[r2SCAN with HSE06 band edges] orthorhombic hafnium(IV) oxide [Pca21], F in an interstitial position, growth conditions most conducive to defect formation: formation energy for EF in the middle of the band gap = 1.12 eV
[r2SCAN] monoclinic Fe3Ga2 [C2/m]: ρλ along the worst axis = 11.6 ×10⁻¹⁶ Ω m², degree of spin polarization of the current = 71 %
[r2SCAN+rVV10] rhombohedral K6OBr3 [R-3c]: heat of formation = -1.54 eV/atom
[r2SCAN] orthorhombic WCrRhIr [Pmmm], 193Ir Mössbauer spectrum: electric quadrupole splitting at the iridium nucleus = -0.55 mm/s, Ir-site Vzz = -3.51 ×10²¹ V/m², Ir-site field-gradient asymmetry parameter = 0.30
[HSE06 + SOC] monoclinic Sr2Sn3O8 [C2/m], holes: thermoelectric power at 600 K and a carrier density of 1e+18 cm⁻³ = 798 μV K⁻¹, thermoelectric power at 600 K and a carrier density of 1e+19 cm⁻³ = 600 μV K⁻¹, thermoelectric power at 600 K and a carrier density of 1e+20 cm⁻³ = 402 μV K⁻¹, thermoelectric power at 600 K and a carrier density of 1e+21 cm⁻³ = 206 μV K⁻¹
[r2SCAN+rVV10] monoclinic Cu2CdSnTe3S [Cm]: rms atomic displacement of copper per Cartesian direction at 298 K = 0.140 Å, rms atomic displacement of cadmium per Cartesian direction at 298 K = 0.134 Å, rms atomic displacement of tin per Cartesian direction at 298 K = 0.108 Å, rms atomic displacement of tellurium per Cartesian direction at 298 K = 0.112 Å, rms atomic displacement of sulfur per Cartesian direction at 298 K = 0.111 Å
[r2SCAN+rVV10] monoclinic CaIrF6 [C2/m]: calculated monolayer bandgap with SOC = 0.87 eV
[HSE06 + SOC] tetragonal Sr2BiGaO6 [I4/m]: ratio of electrical conductivity to relaxation time at 900 K without doping = 0.00019 ×10¹⁸ per Ω m s
[HSE06 + SOC] Si0.875Ge0.0625Sn0.0625/Si0.3125Ge0.6875 on Si0.5Ge0.5(001) (remark: the electron barrier from the first layer into the second missed its lab check): conduction band discontinuity ΔEc (positive if higher in Si0.3125Ge0.6875) = 0.317 eV
[r2SCAN + SOC] triclinic C16H28Cl6MnN4 [P-1]: local orbital moment on Mn with [1 0.73 0.25] as the spin quantisation axis = 0.005 μ_B, local orbital moment on Mn with [−0.62 1 0.08] as the spin quantisation axis = 0.004 μ_B
[r2SCAN] triclinic Nd2Cu(SO4)2(TeO3)2 [P-1], calculated at 600 K: κL ∥ a (within one 100 nm grain) = 1.6 W/mK, phonon thermal conductivity in the b direction inside one 100 nm grain = 1.0 W/mK
[r2SCAN + SOC] CrZn5 [P-62m]: chromium orbital moment m_orb for S ∥ c = -0.013 μ_B, mL(Cr) with spins along the a direction = -0.014 μ_B